Computed values

Task: estimate the r²SCAN+U result for Fe2Y2Ba4O11 (Pmc2_1) (species: O2, start: crystal).
Answer: mass that the first step gives off as O2 0.5 %